Simulation summary

When 3R-silver nickelate is calculated with r²SCAN, the mass per unit volume is 7.29 g/cc, the formation energy ΔE_cp relative to the most competing phases is -43 meV/atom, the cohesive energy (E_coh) is 4.11 eV/atom and the D(E_F) is 0.41 per eV per atom.

We ran r²SCAN+rVV10 on monoclinic Zr3ON in C2/m (spin polarisation off) and found that its mass per unit volume is 7.04 g/cc, its cohesive energy (E_coh) is 7.06 eV/atom and its D(E_F) is 0.465 per eV per atom.

When orthorhombic Ta3B4 in Immm is calculated with r²SCAN, the mass per unit volume is 13.49 g/cc, the formation energy ΔE_cp relative to the most competing phases is 0 meV/atom, the cohesive energy (E_coh) is 7.77 eV/atom and the D(E_F) is 0.24 per eV per atom. In the lab, it shows a density of 13.5 g/cm³ (D7b, orthorhombic).

We ran vdW-DF-cx on KNaSe in Pnma and found that its mass per unit volume is 2.78 g/cc and its formation energy ΔE_cp relative to the most competing phases is -41 meV/atom.

We ran r²SCAN on cubic Ni7GdO12 in Im-3 and found that its mass per unit volume is 6.87 g/cc, its cohesive energy (E_coh) is 4.92 eV/atom and its D(E_F) is 0.15 per eV per atom.

We ran r²SCAN on cubic HgY in Pm-3m and found that its mass per unit volume is 9.45 g/cc, its formation energy ΔE_cp relative to the most competing phases is -50 meV/atom, its cohesive energy (E_coh) is 2.88 eV/atom and its D(E_F) is 0.67 per eV per atom.

When tetragonal AlCoLiF6 in P4_2nm is calculated with r²SCAN+U, the mass per unit volume is 3.71 g/cc and the formation energy ΔE_cp relative to the most competing phases is -2 meV/atom.

When tetragonal InMnAgTe3 in I-42d is calculated with r²SCAN, the mass per unit volume is 5.52 g/cc, the formation energy ΔE_cp relative to the most competing phases is 8 meV/atom and the cohesive energy (E_coh) is 2.99 eV/atom.

We ran r²SCAN on MgZn7Se8 in F-43m and found that its mass per unit volume is 5.00 g/cc, its formation energy ΔE_cp relative to the most competing phases is 8 meV/atom and its cohesive energy (E_coh) is 2.93 eV/atom.

We ran r²SCAN+rVV10 on cubic BAs in F-43m and found that its mass per unit volume is 5.23 g/cc, its formation energy ΔE_cp relative to the most competing phases is 7 meV/atom and its cohesive energy (E_coh) is 4.80 eV/atom. Experimentally, it has a density of 5.22 g/cm³.

When rhombohedral Al2Zn2O5 in R3m is calculated with r²SCAN, the mass per unit volume is 4.81 g/cc, the formation energy ΔE_cp relative to the most competing phases is 138 meV/atom and the cohesive energy (E_coh) is 5.18 eV/atom.

When cubic SmBa2SbO6 in Fm-3m is calculated with HSE, the mass per unit volume is 6.90 g/cc and the formation energy ΔE_cp relative to the most competing phases is -75 meV/atom. As measured, SmBa2SbO6 (Fm-3m) has a density of 6.901 g/cm³.

When orthorhombic InAsSe in Pnma is calculated with r²SCAN+rVV10, the mass per unit volume is 5.55 g/cc, the formation energy ΔE_cp relative to the most competing phases is 42 meV/atom and the cohesive energy (E_coh) is 3.21 eV/atom.

We ran r²SCAN on LiLa2FeO6 in R-3 and found that its mass per unit volume is 6.47 g/cc and its cohesive energy (E_coh) is 5.89 eV/atom.

When rhombohedral Sc2GeI2 in R-3m is calculated with r²SCAN+D4, the mass per unit volume is 4.84 g/cc and the formation energy ΔE_cp relative to the most competing phases is -42 meV/atom.

When BaCaHf2O6 in I4mm is calculated with r²SCAN+rVV10, the mass per unit volume is 7.41 g/cc, the formation energy ΔE_cp relative to the most competing phases is 82 meV/atom and the cohesive energy (E_coh) is 7.13 eV/atom.

We ran r²SCAN+rVV10 on orthorhombic-I zirconium oxide and found that its mass per unit volume is 6.08 g/cc, its formation energy ΔE_cp relative to the most competing phases is 7 meV/atom and its cohesive energy (E_coh) is 7.69 eV/atom. Measurements on ZrO2 (monoclinic, P21/c) find a cohesive energy of 7.562 eV per atom (0 K). Measurements on ZrO2 (phase not stated) find a density of 6.1 g/cm³ (structural zirconia ceramic).

When monoclinic CuNb2Si2 in C2/m is calculated with r²SCAN+rVV10, the mass per unit volume is 7.04 g/cc, the formation energy ΔE_cp relative to the most competing phases is 56 meV/atom, the cohesive energy (E_coh) is 6.00 eV/atom and the D(E_F) is 0.43 per eV per atom.

We ran r²SCAN on monoclinic Nb4TiSe2S2 in C2/m and found that its mass per unit volume is 6.65 g/cc, its formation energy ΔE_cp relative to the most competing phases is 60 meV/atom, its cohesive energy (E_coh) is 5.58 eV/atom and its D(E_F) is 0.52 per eV per atom.

When tetragonal MnCu4Te4 in I-42m is calculated with r²SCAN+U, the mass per unit volume is 6.41 g/cc, the formation energy ΔE_cp relative to the most competing phases is 39 meV/atom and the D(E_F) is 0.45 per eV per atom.

We ran r²SCAN+rVV10 on monoclinic ZrCu2Sr2S5 in C2/m and found that its mass per unit volume is 4.52 g/cc, its formation energy ΔE_cp relative to the most competing phases is -42 meV/atom and its cohesive energy (E_coh) is 5.00 eV/atom.

We ran r²SCAN on LiHf4Te8 in C2/m and found that its mass per unit volume is 7.36 g/cc, its formation energy ΔE_cp relative to the most competing phases is -3 meV/atom, its cohesive energy (E_coh) is 4.49 eV/atom and its D(E_F) is 0.34 per eV per atom.

When hexagonal Zn3Ag2La in P6/mmm is calculated with r²SCAN, the mass per unit volume is 7.95 g/cc, the formation energy ΔE_cp relative to the most competing phases is -2 meV/atom, the cohesive energy (E_coh) is 2.64 eV/atom and the D(E_F) is 0.49 per eV per atom.

When rhombohedral Sc4Sr3O9 in R3 is calculated with r²SCAN+rVV10, the mass per unit volume is 4.49 g/cc, the formation energy ΔE_cp relative to the most competing phases is 46 meV/atom and the cohesive energy (E_coh) is 6.61 eV/atom.